{"compound": "α-cristobalite SiO2(101) with 4.9 single silanols per nm²", "system": "band of the O-H stretch of OH bonded to Hf (the highest in wavenumber of 3 such; one mode per cell) at the reacting site before the step Hf-O-H* + AlMe3 → Hf-O-AlMe2* + CH4 (earlier: HfCl4 binds at O-H and loses Cl as HCl, then H2O replaces the grafted group's Cl with OH, releasing HCl (three times)), 1.6 nm² cell", "method": "r²SCAN+rVV10", "mean length of the stretching bonds [Å]": 0.954, "Cartesian force constant between the bond's two atoms (along the bond) [eV/Å²]": 53.3}